## fluorite-type CaF₂ (#225), Sb interstitial migration, q = -1
DFT-HSE06 results
remark: The lowest form's or the saddle's largest moves, in the smaller cell and then in HSE06, add up to over 0.8 Å, so HSE06's value is less sure
3D migration barrier: 0.33 eV

## diamond-cubic C, Ge interstitial migration, q = +2
DFT-HSE06 results
3D migration barrier: 5.04 eV

## bixbyite In₂O₃, Ga interstitial migration, q = +3
RPA+ on r²SCAN's orbitals results
remark: this method missed its lab check
3D migration barrier: 1.07 eV

## zinc-blende ZnS, Sb interstitial migration, q = +1
DFT-r2SCAN results
remark: this method missed its lab check
3D migration barrier: 0.83 eV

## wurtzite ZnO (#186), Br interstitial migration, q = -1
DFT-HSE06 results
3D migration barrier: 0.93 eV

## hexagonal Zn₄InGaO₇ (#194), Zn diffusion via vacancies, ion charge: 2, path: the easiest
r²SCAN on a learned potential's paths results
migration energy: 1.16 eV

## tetragonal Bi₂OSe₂ (#129), Bi diffusion via vacancies, ion charge: 3, path: the easiest
r²SCAN+rVV10 on a learned potential's paths results
migration energy: 0.71 eV

## monoclinic ZrO₂ (#14), Ge interstitial migration, q = +4
DFT-HSE06 results
ΔEm for migration in the (1 0 0) plane: 2.69 eV

## 4H-SiC, B interstitial migration, q = +1
DFT-HSE06 results
remark: this method missed its lab check
ΔEm for migration in the (0 0 1) plane: 1.01 eV

## zircon-type ZrSiO₄ (#141), Mg interstitial migration, q = +2
DFT-HSE06 results
migration barrier height along [0 0 1]: 0.31 eV

## wurtzite AlN, diffusion of the C_{N}-V_{N} complex, q = 0
DFT-HSE06 results
remark: this method missed its lab check
ΔEm for migration in the (0 0 1) plane: 5.00 eV

## α-quartz SiO₂, diffusion of the N_{O}-V_{O} complex, q = -1
RPA+ on HSE06's orbitals results
remark: At the highest saddle the closed shell isn't the lowest electronic state; this method missed its lab check
E_mig for diffusion along [0 0 1]: 4.92 eV

## GeO2 (P3121), He migration by the interstitial mechanism, α-quartz, charge 0
DFT-r2SCAN results
migration barrier height along [0 0 1]: 0.16 eV
3D migration energy Em (upper bound): 0.80 eV

## rhombohedral WS₂, S interstitial migration, path: the easiest
r²SCAN+rVV10 on a learned potential's paths results
migration energy: 0.06 eV

## tetragonal SrTiO₃, Cr interstitial migration, q = +2, unpaired electrons: 4
RPA+ on HSE06's orbitals results
remark: The search reached its limit of time before it had tried every likely hop, so a lower path is likelier than usual; The lowest form's or the saddle's largest moves, in the smaller cell and then in HSE06, add up to over 0.8 Å, so HSE06's value is less sure; In earlier runs, with structures that HSE06 relaxed itself, its barrier was 2.00 eV, so r2SCAN's may not suit this or the later methods; this method missed its lab check
3D migration barrier: 1.88 eV

## rhombohedral LaAlO₃, Cl interstitial migration, q = -1
RPA+ on HSE06's orbitals results
remark: The lowest form's or the saddle's largest moves, in the smaller cell and then in HSE06, add up to over 0.8 Å, so HSE06's value is less sure; this method missed its lab check
3D migration barrier: 1.04 eV

## hexagonal perovskite Ba₅Nb₄O₁₅, Ba diffusion via vacancies, ion charge: 2, path: the easiest
HSE06 on a learned potential's paths results
migration energy: 0.92 eV

## rock-salt MgS (Fm-3m), S migration by the vacancy mechanism, charge: -2, path: the easiest
r²SCAN on a learned potential's paths results
migration energy: 1.79 eV

## wurtzite BeO (#186), diffusion of the Sc_{Be}-V_{Be} complex, q = -1
DFT-r2SCAN results
ΔEm for migration in the (0 0 1) plane: 2.38 eV
3D migration energy Em (upper bound): 2.72 eV

## Y2O3, K migration by the interstitial mechanism, bixbyite, charge +1
CCSD(T) embedded in RPA+ results
remark: this method missed its lab check
3D migration barrier: 1.70 eV

## orthorhombic Zn₃MoN₄ (#31), Zn interstitial migration, ion charge: 2, path: the easiest
r²SCAN on a learned potential's paths results
migration energy: 0.25 eV

## T′-La₄Ni₃O₈, La interstitial migration, ion charge: 3, path: the easiest
HSE06 on a learned potential's paths results
migration energy: 3.97 eV

## rock-salt LiI, I diffusion via vacancies, q = +1
DFT-r2SCAN results
single-hop diffusion barrier at the shortest hop distance of 4.26 Å: 0.67 eV

## tetragonal EuOBr (#129), Br interstitial migration, path: the easiest
r²SCAN+rVV10 on a learned potential's paths results
migration energy: 0.01 eV